Calculated properties

Compound & Case & Method & Remark & Isotropic ¹¹B hyperfine coupling a [MHz] & Axial ¹¹B hyperfine coupling b (A∥ = a + 2b) [MHz] & Quadrupole coupling eQVzz/h of ¹¹B [MHz] & Net spin on the atom (in its Voronoi cell) [electrons] \\
\hline
cubic boron nitride & V_B defect, charge -1, spin 1, about Cs symmetry, nucleus: B with 4 N at 1.51 to 1.60 Å, 3.04 Å from the atom with the most spin, mean of 2 alike & PBEsol on HSE06 geometries & not a gapped ground state in this method & -3.44 & 0.99 & -0.73 & 0.003 \\